First-principles data

formula & case & method & remark & result \\
\hline
amorphous Ga-Zn oxide (Ga:Zn = 1:2) & Zn atom (bonded to 3 O at 1.87 to 1.96 Å), defect-free, quenched sample 5 & LAK on r2SCAN geometries & such values missed their lab check; a learned potential made the glass & nuclear quadrupole coupling constant C_Q of ⁶⁷Zn 49.1 MHz \\
amorphous phase of In-Ga-Zn-O with 1:1:2 cation stoichiometry & Zn atom (bonded to 3 O and 1 H; to 4 O without the defect; 1.88 Å from the defect) at an O vacancy with one H 3.4 Å away (charge -1; as H on metal; the missing O was bonded to 1 Ga and 3 Zn; the metals nearest to the vacant site are Zn at 1.5 Å, Ga at 1.6 Å, Zn at 2.8 Å, Zn at 3.3 Å and Zn at 3.4 Å) & HSE06 on r2SCAN geometries & such values missed their lab check; a learned potential made the glass; metals trap two of the electrons, and in HSE06 such forms are almost never as stable as charge +1 & nuclear quadrupole coupling constant C_Q of ⁶⁷Zn 35.4 MHz \\
amorphous phase of In-Ga-Zn-O with 1:3:6 cation stoichiometry & Zn atom (bonded to 4 O; 3.19 Å from the defect) at an O vacancy holding two H (charge +2; as one H on metal and a hydroxyl; the missing O was bonded to 1 Ga and 3 Zn; nearest metals Ga at 1.6 Å, Zn at 2.1 Å, Zn at 2.1 Å, Zn at 2.6 Å and In at 3.4 Å) & HSE06 on r2SCAN geometries & such values missed their lab check; a learned potential made the glass & nuclear quadrupole coupling constant C_Q of ⁶⁷Zn 31.2 MHz \\
amorphous oxide of In and Zn in the atomic ratio 1:2 & Zn atom (bonded to 5 O; 3.51 Å from the defect) at an O vacancy holding one H (charge -1; as H on metal; the missing O was bonded to 2 In and 2 Zn; nearest metals Zn at 1.9 Å, In at 1.9 Å, Zn at 2.4 Å, In at 2.6 Å and Zn at 3.0 Å) & HSE06 on r2SCAN geometries & such values missed their lab check; a learned potential made the glass; it may ionize in a larger cell; metals trap two of the electrons, and in HSE06 such forms are almost never as stable as charge +1 & nuclear quadrupole coupling constant C_Q of ⁶⁷Zn -16.3 MHz \\
amorphous oxide of Ga and Zn in the atomic ratio 1:5 & Zn atom (bonded to 4 O at 1.96 to 2.06 Å), quenched sample no. 3, free of defects & r2SCAN with semicore states & such values missed their lab check; a learned potential made the glass & nuclear quadrupole coupling constant C_Q of ⁶⁷Zn -20.6 MHz \\
amorphous oxide of In and Zn in the atomic ratio 1:3 & Zn atom (bonded to 4 O at 1.96 to 2.01 Å), quenched sample no. 7, free of defects & r2SCAN with semicore states & such values missed their lab check; a learned potential made the glass; the sign means little, as η is near 1 & nuclear quadrupole coupling constant C_Q of ⁶⁷Zn -18.2 MHz \\
low-density a-InGaZnO$_{4}$ (ρ = 5.24 g/cm³) & Zn atom (bonded to 3 O and 1 H; to 4 O without the defect; 1.69 Å from the defect) at an O vacancy with one H 2.4 Å away (charge -1; as H on metal; the missing O was bonded to 1 Ga and 2 Zn; the metals nearest to the vacant site are Zn at 1.5 Å, Ga at 1.6 Å, Zn at 1.6 Å, Zn at 3.5 Å and Ga at 3.6 Å) & DFT (r2SCAN) & such values missed their lab check; a learned potential made the glass; metals trap two of the electrons, and in HSE06 such forms are almost never as stable as charge +1 & nuclear quadrupole coupling constant C_Q of ⁶⁷Zn -16.5 MHz; EFG asymmetry parameter η 0.26 \\
amorphous In-Zn oxide (In:Zn = 1:1) & Zn atom (bonded to 4 O at 1.93 to 2.08 Å), defect-free, quenched sample 6 & LAK on r2SCAN geometries & such values missed their lab check; a learned potential made the glass & nuclear quadrupole coupling constant C_Q of ⁶⁷Zn -20.5 MHz \\
amorphous Ga-Zn oxide (Ga:Zn = 2:1) & Zn atom (bonded to 4 O; 3.61 Å from the defect) at interstitial H (charge +1; as a hydroxyl; nearest metals Ga at 2.4 Å, Zn at 2.5 Å, Ga at 2.5 Å, Ga at 2.6 Å and Zn at 3.3 Å) & HSE06 on r2SCAN geometries & such values missed their lab check; a learned potential made the glass; the sign means little, as η is near 1 & nuclear quadrupole coupling constant C_Q of ⁶⁷Zn 28.3 MHz \\
amorphous oxide of Ga and Zn in the atomic ratio 1:1 & Zn atom (with a share of the trapped electrons; neighbours O at 2.00, 2.03 and 2.03 Å; nearest metal Ga at 2.36 Å; 2.88 Å from the defect) at interstitial H (charge -1; as a hydroxyl; nearest metals Ga at 2.5 Å, Ga at 2.6 Å, Zn at 2.6 Å, Zn at 2.9 Å and Zn at 3.4 Å) & HSE06 on r2SCAN geometries & such values missed their lab check; a learned potential made the glass; metals trap two of the electrons; includes a lasting rearrangement of the glass & nuclear quadrupole coupling constant C_Q of ⁶⁷Zn -17.9 MHz; EFG asymmetry parameter η 0.21 \\
amorphous In-Zn oxide (In:Zn = 1:5) & Zn atom (bonded to 3 O; to 4 O without the defect; 2.08 Å from the defect) at an O vacancy (charge 0; the missing O was bonded to 1 In and 3 Zn; nearest metals Zn at 1.7 Å, In at 1.8 Å, Zn at 2.1 Å, Zn at 2.2 Å and Zn at 3.2 Å) & DFT (r2SCAN) & such values missed their lab check; a learned potential made the glass; includes a lasting rearrangement of the glass; the sign means little, as η is near 1 & nuclear quadrupole coupling constant C_Q of ⁶⁷Zn 20.9 MHz; EFG asymmetry parameter η 0.95 \\